{"formula": "the gas-phase dissociation CMe4 → CH2tBu + H", "case": "parent molecule: neopentane", "xc": "CCSD(T)//ωB97X-D3(BJ)", "remark": "not checked against measurements", "0 K bond dissociation energy [eV]": 4.35}
{"formula": "the gas-phase dissociation PdF4 → PdF3 + F", "xc": "r2SCAN-D4//ωB97X-D3(BJ)", "remark": "not checked against measurements", "0 K bond dissociation energy [eV]": 2.22}
{"formula": "the gas-phase dissociation Mo(iPrCp)2 → Mo(iPrCp) + iPrCp", "xc": "B2GP-PLYP-D3(BJ)//ωB97X-D3(BJ)", "remark": "not checked against measurements", "0 K bond dissociation energy [eV]": 5.84}
{"formula": "the gas-phase dissociation WF5Cl → WF5 + Cl", "xc": "PBE0-D3(BJ)//ωB97X-D3(BJ)", "remark": "not checked against measurements", "0 K bond dissociation energy [eV]": 3.28}
{"formula": "gas-phase dissociation MoCl5(NMe3) → MoCl5 + NMe3", "xc": "ωB97M-V//ωB97X-D3(BJ)", "remark": "not checked against measurements", "0 K bond dissociation energy [eV]": 0.89}
{"formula": "BCl(PH₃) → B(PH₃) + Cl (gas phase)", "xc": "B2GP-PLYP-D3(BJ)//ωB97X-D3(BJ)", "remark": "not checked against measurements; a ground state's spin is unsure; the neutral has a lower form", "0 K bond dissociation energy [eV]": 4.77}
{"formula": "RhClBr₂ → RhBr₂ + Cl (gas phase)", "xc": "ωB97M-V//ωB97X-D3(BJ)", "remark": "not checked against measurements; a ground state's spin is unsure", "0 K bond dissociation energy [eV]": 2.10}
{"formula": "gas-phase dissociation GaMe(SMe) → Ga(SMe) + CH3", "xc": "CCSD(T)//ωB97X-D3(BJ)", "remark": "not checked against measurements", "0 K bond dissociation energy [eV]": 1.16}
{"formula": "N₂H₄ → N₂H₃ + H (gas phase)", "case": "parent molecule: hydrazine", "xc": "r2SCAN-D4//ωB97X-D3(BJ)", "remark": "not checked against measurements", "0 K bond dissociation energy [eV]": 3.21}
{"formula": "InF₂Cl → InF₂ + Cl (gas phase)", "xc": "ωB97M-V//ωB97X-D3(BJ)", "remark": "not checked against measurements", "0 K bond dissociation energy [eV]": 3.61}
{"formula": "gas-phase dissociation LaCl2(NHMe) → LaCl(NHMe) + Cl", "xc": "r2SCAN-D4//ωB97X-D3(BJ)", "remark": "not checked against measurements", "0 K bond dissociation energy [eV]": 5.37}
{"formula": "reaction TaH(g) → Ta(g) + H(g)", "xc": "r2SCAN-D4//ωB97X-D3(BJ)", "remark": "not checked against measurements; a ground state's spin is unsure; an atom's spin-orbit lowering may be too small", "0 K bond dissociation energy [eV]": 2.62}
{"formula": "SiHClI → SiClI + H (gas phase)", "xc": "r2SCAN-D4//ωB97X-D3(BJ)", "remark": "not checked against measurements", "0 K bond dissociation energy [eV]": 2.25}
{"formula": "CoH₂ → CoH + H (gas phase)", "xc": "ωB97M-V//ωB97X-D3(BJ)", "remark": "not checked against measurements", "0 K bond dissociation energy [eV]": 2.35}
{"formula": "the gas-phase dissociation Si(SiH3)F → SiF + SiH3", "xc": "B2GP-PLYP-D3(BJ)//ωB97X-D3(BJ)", "remark": "not checked against measurements", "0 K bond dissociation energy [eV]": 2.34}
{"formula": "the gas-phase dissociation CoMe(CO) → CoMe + CO", "xc": "PBE0-D3(BJ)//ωB97X-D3(BJ)", "remark": "not checked against measurements", "0 K bond dissociation energy [eV]": 1.53}
{"formula": "gas-phase dissociation TiCpF3 → TiCpF2 + F", "xc": "ωB97M-V//ωB97X-D3(BJ)", "remark": "not checked against measurements", "0 K bond dissociation energy [eV]": 5.16}
{"formula": "the gas-phase dissociation (SiMeCl2)2 → CH3SiCl2SiCl2CH2 + H", "case": "parent molecule: 1,1,2,2-tetrachloro-1,2-dimethyldisilane", "xc": "B2GP-PLYP-D3(BJ)//ωB97X-D3(BJ)", "remark": "not checked against measurements", "0 K bond dissociation energy [eV]": 4.25}
{"formula": "the gas-phase dissociation BOF2 → BF2 + O", "xc": "r2SCAN-D4//ωB97X-D3(BJ)", "remark": "not checked against measurements", "0 K bond dissociation energy [eV]": 5.71}
{"formula": "gas-phase dissociation SiCl3(NEt2) → SiCl3 + NEt2", "xc": "ωB97M-V//ωB97X-D3(BJ)", "remark": "not checked against measurements", "0 K bond dissociation energy [eV]": 4.22}
{"formula": "reaction HfO(OH)₂(g) → HfO(OH)(g) + OH(g)", "xc": "B2GP-PLYP-D3(BJ)//ωB97X-D3(BJ)", "remark": "not checked against measurements", "0 K bond dissociation energy [eV]": 5.13}
{"formula": "gas-phase dissociation GeMeF2 → GeF2 + CH3", "xc": "PBE0-D3(BJ)//ωB97X-D3(BJ)", "remark": "not checked against measurements", "0 K bond dissociation energy [eV]": 1.08}
{"formula": "the gas-phase dissociation InMe(nPr) → In(nPr) + CH3", "xc": "B2GP-PLYP-D3(BJ)//ωB97X-D3(BJ)", "remark": "not checked against measurements", "0 K bond dissociation energy [eV]": 1.05}
{"formula": "gas-phase dissociation AlPhCl → AlPh + Cl", "xc": "r2SCAN-D4//ωB97X-D3(BJ)", "remark": "not checked against measurements", "0 K bond dissociation energy [eV]": 3.94}